Calculated properties

At the r2SCAN+rVV10 level, polar o-Hf₀.₅Zr₀.₅O₂ with 18.8% of the cations replaced by Ho and 4.69% of the O sites left vacant as compensation (zero external stress, one Hf₁₃Zr₁₃Ho₆O₆₁ SQS supercell, one domain, index 1 for the long axis and 3 for the polar axis, pointing along P relative to fluorite) (remark: not checked against measurements; the polar phase is strongly distorted; a more distorted form of the stress-free polar phase is lower; functionals disagree widely) shows a piezoelectric modulus d33 of -0.4 pm/V and a d33,f of a substrate-clamped film along the c axis of -0.16 pm/V.

At the HSE06-D3(BJ)//r2SCAN+rVV10 level, the etch step (*N)(*O)2Si(NH2) + H2O(g) → (*O)2Si(NH2)(OH) + *NH (H2O breaking the Si-N back bond) on NH₂/OH/NH-terminated a-Si₂N₂O (1.7, 3.4 and 3.4 groups/nm², respectively) (1.18 nm² slab cell, reaction at the Si with starting bonds of 1.63 and 1.64 Å to O and 1.71 and 1.72 Å to N, of which the 1.72 Å one is cleaved) (remark: its edge-sharing tetrahedra may be unusually reactive; one patch of a glass that a learned potential made; one site of one small amorphous model; the surface is metastable, as it has a lower form) shows a computed Eg of the thin slab with adsorbed products, surface states included of 4.80 eV.

According to DFT-r2SCAN, the N_Ni–O_Ni defect pair, with both N and O off-center, in NiSi (nickel monosilicide) [Pnma] (structure type: MnP, supercell size: 96 sites) (remark: the two sharing one site, which wasn't tried, may be lower) has a N–O interatomic distance (most energetically favourable geometry identified) of 2.45 angstrom.

According to DFT-r2SCAN, wurtzite ZnS with Mg on 16.7% of the cation sites (stress-free, one quasi-random Zn40Mg8S48 cell, single domain) (remark: not checked against measurements) has a stiffness matrix element C11 of 119 GPa, a stiffness matrix element C12 of 57 GPa, a stiffness matrix element C13 of 45 GPa, a stiffness matrix element C33 of 138 GPa and a stiffness matrix element C44 of 27 GPa.